[RPBE//rev-vdW-DF2] the reaction Ru(CH2CHCH2)2* + O* → Ru(CH2CHCH2)(CH2CHCH)* + OH* on Ru(0001) (remark: a lower path, on which other bonds change too, may exist; the barrier may be far too high, as the path may not begin at the reactant's lowest pose): activation barrier from the separately adsorbed reactants = 1.44 eV
[LAK + Landauer transport] interstitial O at the asymmetric 52.2° grain boundary (3 -4 0)/(2 -11 10) (Σ75) in CsCl-type RuAl, site ranked 3 of 127 from the most stable by a learned potential, 0.75 solute atoms per nm² (remark: the same calculation in r2SCAN missed its lab check on pure metals' clean boundaries): specific resistance added to the clean boundary's = 0.12 fΩ m², specific resistance = 1.53 fΩ m², mean electron reflection probability (incident from the (3 -4 0) grain) = 67.4 %, mean electron reflection probability (incident from the (2 -11 10) grain) = 67.6 %, Landauer conductance per area = 0.4404 ×10¹⁵ S/m²